Calculated properties

* Aurivillius-phase strontium bismuth tantalate [Cmc2_1], Mo dopant on a Ta site (MoTa): DFT-r2SCAN (remark: the spin is unsure) number of unpaired electrons in the +1 charge state 0.0, number of unpaired electrons in the 0 charge state 1, number of unpaired electrons in the -1 charge state 0.0, Mo local moment for q = 0 (PAW sphere) 0.75 Bohr magnetons
* cubic strontium titanate, Li dopant on a Ti site (LiTi): DFT-r2SCAN number of unpaired electrons in the +1 charge state 0.0, number of unpaired electrons in the 0 charge state 1, number of unpaired electrons in the -1 charge state 0.0, number of unpaired electrons in the -3 charge state 0.0
* ordered Mg0.75Cd0.25Te [P-43m], Re dopant on a Mg site (ReMg), ordered alloy: r2SCAN+rVV10 (remark: the spin is unsure) number of unpaired electrons in the +3 charge state 2, number of unpaired electrons in the -1 charge state 4
* ordered Ga0.25Al0.75P [P-43m], Pb dopant on an Al site (PbAl), ordered alloy: DFT-r2SCAN number of unpaired electrons in the +1 charge state 0.0, number of unpaired electrons in the 0 charge state 1
* 2H-MoTe2 [P63/mmc], Zn on Mo's site: r2SCAN+rVV10 (remark: the spin is unsure) number of unpaired electrons in the +2 charge state 2, number of unpaired electrons in the -2 charge state 2, Zn local moment for q = +2 (PAW sphere) 0.02 Bohr magnetons, Zn local moment for q = -2 (PAW sphere) 0.01 Bohr magnetons
* zircon-type ZrSiO4, Ca dopant on a Si site (CaSi): DFT-r2SCAN number of unpaired electrons in the -2 charge state 0.0
* Al7BN8 [Cm], interstitial Ag atom (Ag_i), ordered alloy: DFT-r2SCAN (remark: the spin is unsure; a lower state may be missing) number of unpaired electrons in the +4 charge state 1, number of unpaired electrons in the +3 charge state 0.0, number of unpaired electrons in the +2 charge state 1, number of unpaired electrons in the +1 charge state 0.0, number of unpaired electrons in the 0 charge state 1, number of unpaired electrons in the -1 charge state 0.0
* ordered Mg0.5Zn0.5O [Pmc2_1], Fe dopant on a Mg site (FeMg), ordered alloy: DFT-r2SCAN number of unpaired electrons in the +1 charge state 5, number of unpaired electrons in the 0 charge state 4, Fe local moment for q = +1 (PAW sphere) 4.02 Bohr magnetons, Fe local moment for q = 0 (PAW sphere) 3.55 Bohr magnetons
* Ga3AlP4 [P-43m], interstitial C, an ordered alloy: DFT-r2SCAN (remark: the spin is unsure; a lower state may be missing) number of unpaired electrons in the +2 charge state 0.0, number of unpaired electrons in the +1 charge state 1, number of unpaired electrons in the 0 charge state 2, number of unpaired electrons in the -1 charge state 1, C local moment for q = +1 (PAW sphere) 0.34 Bohr magnetons, C local moment for q = 0 (PAW sphere) 0.42 Bohr magnetons
* ordered Ga0.125Al0.875N [Cm], Ca dopant on an Al site (CaAl), atomically ordered alloy, substitution at the 2a Wyckoff site, 4 neighbouring N atoms, average site–N distance 1.90 Å: DFT-r2SCAN number of unpaired electrons in the 0 charge state 1, number of unpaired electrons in the -1 charge state 0.0
* magnesium aluminate spinel, Ta dopant on a Mg site (TaMg): DFT-r2SCAN (remark: the spin is unsure) number of unpaired electrons in the +3 charge state 0.0, number of unpaired electrons in the +2 charge state 1, number of unpaired electrons in the +1 charge state 2, number of unpaired electrons in the 0 charge state 3, number of unpaired electrons in the -1 charge state 2, Ta local moment for q = +2 (PAW sphere) 0.74 Bohr magnetons
* ordered Mg0.125Zn0.875Se [F-43m], Ti dopant on a Zn site (TiZn), chemically ordered alloy, 4b site, 4 Se neighbors, mean bond length 2.47 Å: DFT-r2SCAN (remark: the spin is unsure) number of unpaired electrons in the +2 charge state 0.0, number of unpaired electrons in the +1 charge state 1, number of unpaired electrons in the 0 charge state 2, Ti local moment for q = +1 (PAW sphere) 0.93 Bohr magnetons, Ti local moment for q = 0 (PAW sphere) 1.62 Bohr magnetons
* zinc-blende cadmium telluride [F-43m], Ta dopant on a Cd site (TaCd): r2SCAN+rVV10 (remark: the spin is unsure) number of unpaired electrons in the +3 charge state 0.0, number of unpaired electrons in the +2 charge state 1, number of unpaired electrons in the +1 charge state 2, Ta local moment for q = +2 (PAW sphere) 0.68 Bohr magnetons, Ta local moment for q = +1 (PAW sphere) 1.28 Bohr magnetons
* rhombohedral YOF [R-3m], Sr on Y's site: DFT-r2SCAN (remark: the spin is unsure) number of unpaired electrons in the +1 charge state 0.0, number of unpaired electrons in the 0 charge state 1, number of unpaired electrons in the -1 charge state 0.0